Computed values

Q: What does RPBE on rescaled r2SCAN geometries give for a free-standing 2.99 nm thick (0001) film of Ru (P63/mmc) (14 atomic layers, with 7.9 O atoms/nm² adsorbed in an ordered layer on the top face, 300 K, current along [11-20]) (remark: not checked against measurements; a slightly lower magnetic state may exist)?
A: The width-normalized ballistic conductance at ΔE_F = -0.2 eV is 47.9 G₀/nm, the width-normalized ballistic conductance at ΔE_F = -0.1 eV is 48.6 G₀/nm, the width-normalized ballistic conductance at ΔE_F = +0.1 eV is 50.3 G₀/nm and the width-normalized ballistic conductance at ΔE_F = +0.2 eV is 51.1 G₀/nm.